| crystal | symmetry | case | method | remark | result |
|---|---|---|---|---|---|
| 2H-MoS2 | P6_3/mmc | pair made of substitutional Nb on the Mo site and substitutional Cl on the S site, 2H polytype, at the measured lattice, charge 0, atom: Mo with 5 S at 2.39 to 2.40 Å and 1 Cl at 2.47 Å, 2.5 Å from the defect | HSE06 ΔSCF on r²SCAN geometries | such values missed their lab check, which had only other elements | Mo 3d core-level binding energy shift from the defect-free crystal 0.10 eV |
| metal-insulator-metal stack (amorphous SiO2, Mo(110) electrodes, O excess of 1.8 atoms/nm²) | - | Mo atom (bonded to 1 C at 1.96 Å, 1 O at 2.22 Å and 6 Mo at 2.58 to 3.31 Å; bonded to the added C; in the electrode's outer plane) at interstitial C (0.3 Å outside the electrode's outer plane) in a stack | PBEsol ΔSCF on r²SCAN geometries | atoms' shifts narrowly missed their lab check; one small model of the interface; the stack has a lower, rebuilt form | Mo 3d core-level shift relative to the same atom in the defect-free structure 0.25 eV; initial-state part of the defect-induced Mo 3d BE shift (same atom, with vs. without the defect) 0.19 eV; final-state component of the Mo 3d CLS vs. the same atom in the defect-free cell 0.06 eV |
| non-crystalline SiO2 on top of a single MoS2 monolayer | - | Mo atom (bonded to 5 S at 2.35 to 2.39 Å; 2.3 Å from the defect's centre; 3.0 Å into the monolayer MoS2 from the other interface) at an S vacancy (charge 0; 1.5 Å into the monolayer MoS2 from the interface) in a stack | r²SCAN ΔSCF on HSE06+D3(BJ) geometries | atoms' shifts narrowly missed their lab check; one small model of the interface; includes a wider rearrangement of the stack; atoms move off their sites | Mo 3d core-level shift relative to the same atom in the defect-free structure -0.13 eV |
| monoclinic HfO2(010) between Mo(110) electrodes | - | Mo atom (bonded to 2 O at 2.16 to 2.27 Å and 9 Mo at 2.66 to 3.24 Å; bonded to the added O; in the electrode's outer plane) at interstitial O (1.5 Å outside the electrode's outer plane) in a stack | PBEsol ΔSCF on r²SCAN geometries | atoms' shifts narrowly missed their lab check; one small model of the interface | Mo 3d core-level shift relative to the same atom in the defect-free structure 0.21 eV; initial-state part of the defect-induced Mo 3d BE shift (same atom, with vs. without the defect) 0.27 eV; final-state component of the Mo 3d CLS vs. the same atom in the defect-free cell -0.06 eV |